An Ag(i) center in quartz-type GeO2 was studied in r²SCAN, where its Bader charge on Ag for defect charge state q = +2 equals 1.07 e and its Bader charge on Ag for defect charge state q = +1 equals 0.66 e.